{"compound": "Hg2Zn2BeTe5", "space_group": "Pm, no. 6", "method": "r2SCAN-L", "formation energy [eV per atom]": -0.30}
{"compound": "Ni3Cu", "space_group": "P4/mmm", "system": "(110) surface, 8.7 Å film", "method": "HSE06", "remark": "doubtful: the run may have ended in a false, metastable or unconverged electronic or spin state", "net magnetic moment [μB per atom]": 0.63}
{"compound": "ordered Sn0.25Ge0.75", "space_group": "C2, no. 5", "system": "neutral Ge monovacancy (site 5 of 5), Sn-rich environment, 36 atoms per supercell", "method": "mBEEF", "remark": "doubtful: it includes the strain energy of another functional's geometry", "formation energy [eV]": 2.40}
{"compound": "ordered Cs0.25Rb0.75MgP", "space_group": "I4mm, no. 107", "method": "LDA", "remark": "doubtful: the result may owe much to the strain of another method's geometry", "mean electron effective mass [electron masses]": 0.16}
{"compound": "Ta3B2", "space_group": "P4/mbm", "system": "(101) surface, 4.3 Å film", "method": "r2SCAN", "surface energy [J/m²]": 3.77}
{"compound": "MnSbSe2Br(010) surface", "space_group": "Pnma, no. 62", "system": "thickness t = 7.9 Å", "method": "PBEsol", "remark": "not the ground state", "theoretical band gap [eV]": 0.61}
{"compound": "CoMnGe(10-10) surface", "space_group": "P-62m, no. 189", "system": "thickness t = 10.5 Å", "method": "r2SCAN", "net magnetic moment [μB per atom]": 1.66}
{"compound": "Sr3Ir4Sn4", "space_group": "I-42m", "system": "neutral H interstitial, 33-atom cell", "method": "PBEsol", "density of states within about 0.4 eV of the Fermi level [states/eV per atom]": 0.438}
{"compound": "InAgAuPd", "space_group": "I-4m2, no. 119", "method": "HSE06", "bulk modulus [GPa]": 121}
{"compound": "Au4Nb(101) surface", "space_group": "I4/m, no. 87", "system": "thickness t = 10.5 Å", "method": "PBEsol+DMFT", "largest lasting moment of a d shell in the paramagnet [μB]": 0.484, "largest instantaneous moment of a d shell [μB]": 1.893, "mass enhancement of the quasiparticles": 1.271}
{"compound": "akimotoite (MgSiO3)", "system": "W substitutional on Mg, site fraction 1/14", "method": "r2SCAN+rVV10", "net spin moment of the cell [μB]": 2, "largest spin moment on one atom [μB]": 1.090}
{"compound": "Zn4Cu4Ca(101) surface", "space_group": "I4/m, no. 87", "system": "thickness t = 7.6 Å", "method": "PBEsol", "remark": "doubtful", "density of states within about 0.2 eV of the Fermi level [states/eV per atom]": 0.437}